Simulation summary

Calculations on Si(CH3)3(ads) on Mo(110) with RPBE//rev-vdW-DF2 (remark: the same calculation in rev-vdW-DF2 missed its lab check) yield a ΔE_form with CH4, SiH4 and H2 gases as the energy reference of 0.89 eV. Calculations on TaNCl adsorbed on N-terminated ε-TaN(10-11) with rev-vdW-DF2 (remark: this method missed its lab check) yield a reaction energy to form it from solid tantalum and gaseous HCl, NH3 and H2 of -3.05 eV. Calculations on ZnCl adsorbed on Zn-precovered Rh(111) with 11.9 Zn atoms per nm² (surface cell area 1.01 nm²) with optB88-vdW//rev-vdW-DF2 (remark: the same calculation in rev-vdW-DF2 missed its lab check on clean surfaces; the surface itself rearranges) yield a formation energy referenced to solid Zn and gas-phase HCl and H2 of -2.51 eV and a shift in adsorption energy vs. the clean surface (positive if weaker) of -0.77 eV. With optB88-vdW//rev-vdW-DF2, we obtain for Ti(C2H5)Cl3/Al3Ti(110) (Al-terminated) (remark: the same calculation in rev-vdW-DF2 missed its lab check) a reaction energy to form it from solid titanium and gaseous CH4, HCl and H2 of -4.74 eV.